Calculated properties

[r²SCAN on r²SCAN+rVV10 geometries] 2H-phase MoSe2 (P63/mmc) with 6.25% substitution of Cl for Se (dopant density 2.0×10²¹ cm⁻³), bulk layered crystal, periodic neutral dopants, undoped r2SCAN+rVV10 lattice, site symmetry 3m, no SOC (remark: not checked against measurements; another form is close in energy, and other methods may prefer it; one dopant per cell can't show mixed charge states): n/ND = 1
[HSE06 on r²SCAN geometries] cubic BN (F-43m) with S/(S+N) = 3.12% (2.7×10²¹ cm⁻³), regularly spaced neutral dopants, constrained to the pristine r2SCAN cell, no SO coupling (remark: not checked against measurements): n/ND = 1, calculated undoped band-gap energy Eg0 = 5.785 eV
[r²SCAN] InGaZnO4 (R3m) with V on 11.1% of the Zn sites (1.4×10²¹ cm⁻³), crystal with Ga and Zn in separate layers, periodic array of neutral dopants, at the undoped r2SCAN lattice, no spin-orbit coupling (remark: not checked against measurements; one dopant per cell can't show mixed charge states): n/ND = 1
[r²SCAN] GaP (F-43m) with a substitutional tellurium concentration of 1.5×10²¹ cm⁻³ (6.25% of the phosphorus sublattice), regularly spaced neutral dopants, constrained to the pristine r2SCAN cell, no SO coupling (remark: not checked against measurements): n/ND = 1
[TASK on r²SCAN geometries] Zn2SnO4 (P4122) with Cl on 6.25% of the O sites (3.1×10²¹ cm⁻³), periodic array of neutral dopants, site beside 3 Zn and 1 Sn, at the undoped r2SCAN lattice, no spin-orbit coupling (remark: not checked against measurements): n/ND = 1
[HSE06 on r²SCAN geometries] InSb (F-43m) with Si on 6.25% of the In sites (9.0×10²⁰ cm⁻³), periodic array of neutral dopants, at the undoped r2SCAN+rVV10 lattice, no spin-orbit coupling (remark: not checked against measurements): n/ND = 1, calculated undoped band-gap energy Eg0 = 0.315 eV
[LAK on r²SCAN geometries] cubic SrTiO3 (Pm-3m) with Cl on 2.08% of the O sites (1.0×10²¹ cm⁻³), periodic array of neutral dopants, at the undoped r2SCAN lattice, no spin-orbit coupling (remark: not checked against measurements; forms that distort the whole host were lower): n/ND = 1
[LAK on r²SCAN geometries] InN (P63mc) with Se on 6.25% of the N sites (2.0×10²¹ cm⁻³), periodic array of neutral dopants, at the undoped r2SCAN lattice, no spin-orbit coupling (remark: not checked against measurements): n/ND = 1
[TASK on r²SCAN geometries] Br-doped CdTe (F-43m, 9.0×10²⁰ cm⁻³, 6.25% of Te sites substituted), periodic impurity array (q = 0), undoped r2SCAN+rVV10 latt. params., w/o SOC (remark: not checked against measurements): n/ND = 1
[r²SCAN] ZnSe (F-43m) with Al on 3.12% of the Zn sites (6.9×10²⁰ cm⁻³), periodic array of neutral dopants, at the undoped r2SCAN lattice, no spin-orbit coupling (remark: not checked against measurements): n/ND = 1
[HSE06 on r²SCAN geometries] Br-doped wurtzite CdSe (P6₃mc) with 6.25% of the Se sites replaced by Br (1.1×10²¹ cm⁻³), periodic impurity array (q = 0), undoped r2SCAN+rVV10 latt. params., w/o SOC (remark: not checked against measurements): n/ND = 1, calculated undoped band-gap energy Eg0 = 1.565 eV
[HSE06 on r²SCAN geometries] InGaZnO4 (R3m) with Y on 11.1% of the Zn sites (1.4×10²¹ cm⁻³), crystal with Ga and Zn in separate layers, periodic array of neutral dopants, at the undoped r2SCAN lattice, no spin-orbit coupling (remark: not checked against measurements): n/ND = 1, calculated undoped band-gap energy Eg0 = 2.995 eV
[LAK on r²SCAN geometries] Bi-doped ZnO (P63mc, 6.25% of Zn sites substituted, 2.6×10²¹ cm⁻³), regularly spaced neutral dopants, constrained to the pristine r2SCAN cell, no SO coupling (remark: not checked against measurements; one dopant per cell can't show mixed charge states): n/ND = 1
[HSE06 on r²SCAN geometries] InGaZnO4 (R3m) with Ti on 25% of the Zn sites (3.1×10²¹ cm⁻³), crystal with Ga and Zn in separate layers, periodic array of neutral dopants, at the undoped r2SCAN lattice, site symmetry m, no spin-orbit coupling (remark: not checked against measurements; another form is close in energy, and other methods may prefer it; one dopant per cell can't show mixed charge states): n/ND = 1
[LAK on r²SCAN geometries] InAlP2 (P-4m2) doped with silicon to 6.8×10²⁰ cm⁻³ (6.25% of the aluminum sites), ordered alloy, neutral dopants in a periodic supercell, undoped r2SCAN lattice parameters, without SOC (remark: not checked against measurements): n/ND = 1
[r²SCAN] ZnSe (F-43m) with I on 6.25% of the Se sites (1.4×10²¹ cm⁻³), periodic array of neutral dopants, at the undoped r2SCAN lattice, no spin-orbit coupling (remark: not checked against measurements): n/ND = 1
[r²SCAN] Ce-doped ZnO (P63mc, 2.78% of Zn sites substituted, 1.2×10²¹ cm⁻³), q = 0 dopants in a periodic supercell, undoped-host r2SCAN lattice parameters, site symmetry Cs, scalar-relativistic (remark: not checked against measurements; another form is close in energy, and other methods may prefer it; one dopant per cell can't show mixed charge states): n/ND = 1
[r²SCAN] Zn2SnO4 (P4122) with 1.56% of the O atoms replaced by H (7.7×10²⁰ cm⁻³), ordered neutral dopants, site coordinated by 3 Zn + 1 Sn, undoped-host r2SCAN lattice, point symmetry 1, no SOC (remark: not checked against measurements): n/ND = 1